{"compound": "Li2MgMn3O8", "space_group": "R-3m, No. 166", "method": "PBE+U", "mean atomic volume [Å³ per atom]": 10.3}
{"compound": "Sn2SrCaHf4O12", "space_group": "I4/mmm, No. 139", "method": "DFT (r2SCAN)", "calculated E_gap [eV]": 3.30}
{"compound": "marshite (copper iodide)", "lab value": "C44 = 18.2 GPa (sphalerite), Debye temperature = 181 K (zincblende)", "method": "DFT (PBE)", "elastic stiffness coefficient c44 [GPa]": 20.69, "VRH Poisson's ratio": 0.334, "v_t (polycrystal) [km/s]": 1.611, "elastic Debye temperature θ_D [K]": 176.2}
{"compound": "ordered In0.5Al0.5P", "space_group": "P3m1, No. 156", "system": "uniaxially strained by +3% along [1-100]", "method": "DFT (PBEsol)", "cell length a [Å]": 4.090, "unit cell dimension c [Å]": 19.56, "ρ_calc [g/cm3]": 3.655, "average nearest-neighbor distance ⟨d_NN⟩ [Å]": 2.431, "shortest In–X distance (X in the first shell) [Å]": 2.506, "largest In–ligand distance in the first coordination shell [Å]": 2.549}